DFT results

[harmonic transition-state theory on RPBE//rev-vdW-DF2] surface reaction N2H4(ads) → 2 NH2(ads) on Ir(211) with 1.6 preadsorbed Cp ligands per nm², simulation cell of 1.82 nm² in the surface plane (remark: any barrier to entering the layer is left out): log10 of the probability of reaction per impinging gas molecule at 300 °C, provided the layer does not block it = 0.0
[harmonic transition-state theory on r2SCAN+rVV10//rev-vdW-DF2] the reaction TaCl5* → TaCl4* + Cl* on Si-terminated TaSi2(10-12) precovered with 7.9 Cl per nm², 1.53 nm² cell (remark: the same calculation in rev-vdW-DF2 missed its lab check on clean surfaces' barriers; the layer has a lower arrangement that the search missed; the saddle has no imaginary mode on a rigid slab; the surface itself rearranges; counts from the reactant's rearranged layer; the top may be too high, as its layer is in a higher form than the reactant's; may include a further rebuilding of the surface; may be too fast, as any rise to the separated fragments isn't counted): log10 of the probability of reaction per impinging gas molecule at 300 °C, provided the layer does not block it = -18.4
[harmonic transition-state theory on RPBE//rev-vdW-DF2] reaction Ru(dmbd)(CO)3* → Ru(CH3C(CH2)C(CH2)CH2)(CO)3* + H* on Al-terminated RuAl(100) precovered with 6.2 CH3 per nm², 1.61 nm² cell, dmbd: 2,3-dimethylbutadiene (remark: the barrier may be too high, as the path starts above the reactants' lowest state; may be too fast, as any rise to the separated fragments isn't counted): log10 of the probability of reaction per impinging gas molecule at 300 °C, provided the layer does not block it = -49.7
[harmonic transition-state theory on optB88-vdW//rev-vdW-DF2] CH3CH2I* → C2H5* + I* on EtCp-precovered Rh(111) (1.9 EtCp/nm²), simulation cell of 1.57 nm² in the surface plane (remark: the same calculation in rev-vdW-DF2 missed its lab check on clean surfaces' barriers; any barrier to entering the layer is left out): log10 of the probability of reaction per impinging gas molecule at 300 °C, provided the layer does not block it = 0.0
[harmonic transition-state theory on r2SCAN+rVV10//rev-vdW-DF2] formation of N(CH3)2* and NH2* from (CH3)2NNH2* on ruthenium (0001) precovered with CH2CHCH2 at an areal density of 2.9 × 10¹⁴ cm⁻², simulation cell of 1.02 nm² in the surface plane (remark: the same calculation in rev-vdW-DF2 missed its lab check on clean surfaces' barriers; any barrier to entering the layer is left out; may be too fast, as any rise to the separated fragments isn't counted): log10 of the probability of reaction per impinging gas molecule at 300 °C, provided the layer does not block it = 0.0
[harmonic transition-state theory on rev-vdW-DF2] surface Co(CO)4 splitting into Co(CO)3 and CO, all adsorbed, on Al/Co-terminated CoAl(110) precovered with 2.2 CH3CH(CH2)CH3 per nm², simulation cell of 0.91 nm² in the surface plane (remark: this method missed its lab check on clean surfaces' barriers; may be too fast, as any rise to the separated fragments isn't counted): log10 of the probability of reaction per impinging gas molecule at 300 °C, provided the layer does not block it = 0.0
[harmonic transition-state theory on RPBE//rev-vdW-DF2] surface reaction HCOOH_ads → HCO_ads + OH_ads on Mo(110) with an O precoverage of 10.7 × 10¹⁴ atoms/cm², simulation cell of 1.12 nm² in the surface plane (remark: the layer has a lower arrangement that the search missed; the barrier may be far too high, as the path may not begin at the reactant's lowest pose; counts from the reactant's rearranged layer; the top may be too high, as its layer is in a higher form than the reactant's; any barrier to entering the layer is left out): log10 of the probability of reaction per impinging gas molecule at 300 °C, provided the layer does not block it = -9.7
[harmonic transition-state theory on optB88-vdW//rev-vdW-DF2] Si3H8(ads) → SiH3SiHSiH3(ads) + H(ads) on WSi2(112) (tetragonal, Si termination, F precoverage 14.5 nm⁻²), simulation cell of 1.24 nm² in the surface plane (remark: the same calculation in rev-vdW-DF2 missed its lab check on clean surfaces' barriers; the layer has a lower arrangement that the search missed; the surface itself rearranges; counts from the reactant's rearranged layer; the top may be too high, as its layer is in a higher form than the reactant's; may include a further rebuilding of the surface): log10 of the probability of reaction per impinging gas molecule at 300 °C, provided the layer does not block it = -7.7
[harmonic transition-state theory on optB88-vdW//rev-vdW-DF2] cleavage of SiH4* into SiH3* and H* on the (100) face of Co/Si-terminated CoSi predosed with 2.6 acac per square nanometre, 1.56 nm² cell, acac: acetylacetonate (remark: the same calculation in rev-vdW-DF2 missed its lab check on clean surfaces' barriers; the barrier may be too high, as the path starts above the reactants' lowest state; any barrier to entering the layer is left out): log10 of the probability of reaction per impinging gas molecule at 300 °C, provided the layer does not block it = -0.6
[harmonic transition-state theory on r2SCAN+rVV10//rev-vdW-DF2] reaction Si3H8* → SiH3SiH2* + SiH3* on Si-terminated C54-TiSi2(111) precovered with 3.9 (Cp) per nm², simulation cell of 1.82 nm² in the surface plane (remark: the same calculation in rev-vdW-DF2 missed its lab check on clean surfaces' barriers; the layer has a lower arrangement that the search missed; the saddle has no imaginary mode on a rigid slab; the layer rearranges into a higher form than its reference, and a lower one may exist; DFT didn't follow the whole path): log10 of the probability of reaction per impinging gas molecule at 300 °C, provided the layer does not block it = -25.2
[harmonic transition-state theory on r2SCAN+rVV10//rev-vdW-DF2] elementary step Al(Me-amd)I2* → AlI2* + Me-amd* on the Al-terminated NiAl(100) surface, Me-amd: N,N'-dimethylacetamidinate (remark: the same calculation in rev-vdW-DF2 missed its lab check on barriers; the surface itself rearranges; only an estimate, as no saddle converged; further bonds break past the saddle): log10 of the reaction probability per gas-surface collision at 300 °C = 0.0
[harmonic transition-state theory on r2SCAN+rVV10//rev-vdW-DF2] the reaction Co(tmeda)Cl2* → Co(tmeda)Cl* + Cl* on Si-terminated CoSi2(111) precovered with 8.1 Cl per nm², 1.49 nm² cell, tmeda: tetramethylethylenediamine (remark: the same calculation in rev-vdW-DF2 missed its lab check on clean surfaces' barriers; the barrier may be far too high, as the path may not begin at the reactant's lowest pose; the surface itself rearranges; only an estimate, as no saddle converged; may be too fast, as any rise to the separated fragments isn't counted): log10 of the probability of reaction per impinging gas molecule at 300 °C, provided the layer does not block it = -17.1
[harmonic transition-state theory on rev-vdW-DF2] reaction Ni(CH2CHCH2)(Cp)* → Ni(CH2CCH2)(Cp)* + H* on Ni-terminated δ-Ni2Si(100) (axes b < a < c) precovered with 22.9 Ni per nm², simulation cell of 1.05 nm² in the surface plane (remark: this method missed its lab check on clean surfaces' barriers; the program warned about an electronic state; may be too fast, as any rise to the separated fragments isn't counted): log10 of the reaction probability per gas-surface collision at 300 °C = 0.0
[harmonic transition-state theory on r2SCAN+rVV10//rev-vdW-DF2] CuI* decomposition to Cu* + I* over Al-terminated θ-CuAl2 (001) pre-covered by 15.7 Al nm⁻², simulation cell of 1.46 nm² in the surface plane (remark: the same calculation in rev-vdW-DF2 missed its lab check on clean surfaces' barriers; the surface itself rearranges): log10 of the reaction probability per gas-surface collision at 300 °C = 0.0